| Crystal | System | Functional | Result |
|---|---|---|---|
| Zn6/Ag(111) | most stable isomer lying flat on the surface | r2SCAN+rVV10 | minimum intra-cluster Zn-Zn bond length 2.59 angstrom; minimum distance to surface Ag atoms 2.60 angstrom; cluster net charge from Bader analysis 0.65 e; m_s of the cluster (Hirshfeld, net) 0.0 Bohr magnetons; adhesion energy of the cluster to the support, without cluster relaxation energy (positive = attractive) 6.78 eV |
| GaN(10-10)-supported Zn_5 cluster (bare support) | most stable isomer not lying flat on the surface | r2SCAN+rVV10 | minimum intra-cluster Zn-Zn bond length 2.47 angstrom; minimum distance to surface N atoms 1.98 angstrom; cluster net charge from Bader analysis 1.17 e; m_s of the cluster (Hirshfeld, net) 0.0 Bohr magnetons; adhesion energy of the cluster to the support, without cluster relaxation energy (positive = attractive) 5.59 eV |
| Zn_5 on graphene | most stable isomer not lying flat on the surface | r2SCAN+rVV10 | minimum intra-cluster Zn-Zn bond length 2.56 angstrom; minimum distance to surface C atoms 3.42 angstrom; cluster net charge from Bader analysis 0.07 e; m_s of the cluster (Hirshfeld, net) 0.0 Bohr magnetons; adhesion energy of the cluster to the support, without cluster relaxation energy (positive = attractive) 0.58 eV |